Calculated properties

Ba₃Sn₂ (100) surface in P4/mbm by r²SCAN+rVV10 => specific surface energy 0.60 J/m²
Y₂NICl₂ in C2/m by r²SCAN+rVV10 => volume 27.3 Å³/atom